DFT results

formula  system  method  remark  result
reduced-density amorphous InGaZnO4 (ρ = 4.75 g cm⁻³)  In atom (bonded to 5 O; 3.90 Å from the defect) at an O vacancy (charge +2; the missing O was bonded to 2 In and 1 Zn; nearest metals In at 2.5 Å, Zn at 2.6 Å, In at 2.7 Å, Ga at 3.3 Å and Ga at 3.6 Å)  r2SCAN  such values missed their lab check, which had only other elements; a learned potential made the glass; the structure isn't a minimum in HSE06; includes a lasting rearrangement of the glass; the sign means little, as η is near 1  quadrupole coupling C_Q of ¹¹⁵In 124 MHz; field-gradient asymmetry η 0.99
amorphous In-Ga-Zn-O (In:Ga:Zn = 3:1:1)  In atom (bonded to 6 O; 3.52 Å from the defect) at interstitial H (charge -1; as a hydroxyl; nearest metals In at 2.5 Å, Zn at 2.7 Å, In at 2.7 Å, In at 2.8 Å and Zn at 3.1 Å)  HSE06 on r²SCAN geometries  such values missed their lab check, which had only other elements; a learned potential made the glass; it may ionize in a larger cell; metals trap two of the electrons, and in HSE06 such forms are almost never as stable as charge +1  quadrupole coupling C_Q of ¹¹⁵In 180 MHz
amorphous In-Ga-Zn-O (In:Ga:Zn = 2:1:2)  In atom (neighbours O at 2.11, 2.19, 2.24, 2.26 and 2.27 Å; H at 1.86 Å; nearest metal In at 3.26 Å; 1.86 Å from the defect) at interstitial H (charge -1; as H on metal; nearest metals In at 1.9 Å, In at 2.0 Å, Zn at 3.1 Å, Zn at 3.3 Å and Zn at 3.5 Å)  LAK on r²SCAN geometries  such values missed their lab check, which had only other elements; a learned potential made the glass; usually not the lowest form at this charge; includes a lasting rearrangement of the glass; the sign means little, as η is near 1  quadrupole coupling C_Q of ¹¹⁵In 118 MHz; field-gradient asymmetry η 0.90
amorphous In-Ga-Zn-O (In:Ga:Zn = 5:1:3)  In atom (bonded to 6 O; 3.72 Å from the defect) at an O vacancy holding two H (charge 0; as two H on metals; the missing O was bonded to 3 In and 1 Zn; nearest metals In at 1.9 Å, In at 2.5 Å, In at 2.5 Å, Zn at 2.6 Å and In at 3.6 Å)  HSE06 on r²SCAN geometries  such values missed their lab check, which had only other elements; a learned potential made the glass  quadrupole coupling C_Q of ¹¹⁵In -59 MHz
amorphous indium-gallium oxide (3:1 In:Ga)  In atom (bonded to 6 O at 2.11 to 2.24 Å), defect-free, quenched sample 4  HSE06 on r²SCAN geometries  such values missed their lab check, which had only other elements; a learned potential made the glass  quadrupole coupling C_Q of ¹¹⁵In 175 MHz
amorphous In-Ga-Zn-O (In:Ga:Zn = 2:1:1)  In atom (bonded to 6 O; 2.56 Å from the defect) at interstitial H (charge +1; as a hydroxyl; nearest metals Ga at 2.4 Å, In at 2.5 Å, Zn at 2.6 Å, In at 2.6 Å and Zn at 3.0 Å)  r2SCAN  such values missed their lab check, which had only other elements; a learned potential made the glass; the sign means little, as η is near 1  quadrupole coupling C_Q of ¹¹⁵In 178 MHz; field-gradient asymmetry η 0.94
amorphous In-Ga-Zn-O (In:Ga:Zn = 10:1:1)  In atom (bonded to 5 O; 3.52 Å from the defect) at an O vacancy (charge +2; the missing O was bonded to 3 In and 1 Zn; nearest metals In at 2.5 Å, In at 2.5 Å, In at 2.6 Å, Zn at 2.7 Å and In at 3.3 Å)  LAK on r²SCAN geometries  such values missed their lab check, which had only other elements; a learned potential made the glass  quadrupole coupling C_Q of ¹¹⁵In -128 MHz
amorphous In2O3  In atom (bonded to 5 O; 2.95 Å from the defect) at an O vacancy holding two H (charge +2; as one H on metal and a hydroxyl; the missing O was bonded to 4 In; nearest metals In at 2.1 Å, In at 2.5 Å, In at 2.8 Å, In at 2.9 Å and In at 3.5 Å)  LAK on r²SCAN geometries  such values missed their lab check, which had only other elements; a learned potential made the glass  quadrupole coupling C_Q of ¹¹⁵In 276 MHz
amorphous In-Ga-Zn-O (In:Ga:Zn = 5:1:6)  In atom (bonded to 5 O at 2.08 to 2.27 Å), defect-free, quenched sample 3  r2SCAN  such values missed their lab check, which had only other elements; a learned potential made the glass  quadrupole coupling C_Q of ¹¹⁵In 267 MHz; field-gradient asymmetry η 0.21
amorphous In-Ga-Zn-O (In:Ga:Zn = 4:2:3)  In atom (bonded to 5 O at 2.10 to 2.30 Å), defect-free, quenched sample 6  r2SCAN  such values missed their lab check, which had only other elements; a learned potential made the glass  quadrupole coupling C_Q of ¹¹⁵In 217 MHz; field-gradient asymmetry η 0.62
amorphous In-Ga-Zn-O (In:Ga:Zn = 4:1:1)  In atom (bonded to 6 O; 3.84 Å from the defect) at an O vacancy holding one H (charge +1; as H on metal; the missing O was bonded to 2 In, 1 Ga and 1 Zn; nearest metals Ga at 2.0 Å, Zn at 2.2 Å, In at 2.4 Å, In at 2.6 Å and In at 2.8 Å)  HSE06 on r²SCAN geometries  such values missed their lab check, which had only other elements; a learned potential made the glass  quadrupole coupling C_Q of ¹¹⁵In 355 MHz
amorphous In-Ga-Zn-O (In:Ga:Zn = 2:2:1)  In atom (bonded to 6 O; 3.36 Å from the defect) at interstitial H (charge -1; as H on metal; nearest metals Ga at 1.6 Å, In at 2.5 Å, Zn at 3.3 Å, Zn at 3.3 Å and In at 3.3 Å)  LAK on r²SCAN geometries  such values missed their lab check, which had only other elements; a learned potential made the glass; usually not the lowest form at this charge; the sign means little, as η is near 1  quadrupole coupling C_Q of ¹¹⁵In -263 MHz